Computed values

Y2O3 (C2/m) / GGA-PBEsol / electron effective mass m*: 0.78 m_0
SrSbVO₅ (P1̄) / GGA-PBEsol / electron effective mass m*: 2.29 m_0
SnGeS₂Se₂ (Cm) / TM (remark: doubtful: differences from other cells or methods may come from unequal k-meshes, smearings or other settings) / electron effective mass m*: 0.40 m_0
Sn₃S₅Se (Cm) / LDA (remark: doubtful) / electron effective mass m*: 0.43 m_0
BaAu₂SnSeS₃ (P1) / mBJ / electron effective mass m*: 0.62 m_0
ScSbS₃ (C2/m) / EV93 / electron effective mass m*: 0.80 m_0
GeBi₂S₄ (R3̄m), isolated sheet, 1 layer / optB86b-vdW / electron effective mass m*: 0.16 m_0
CuBiSF₂ (Cmcm) / GGA-PBEsol / electron effective mass m*: 0.41 m_0